DFT results

Formula	Method	Remark	Adsorption energy relative to the free atom (negative = bound) [eV]
one Ag adatom on strained Cu(111) (εxx = εyy = +3%)	r²SCAN+rVV10	this method missed its lab check on metal adatoms	-2.684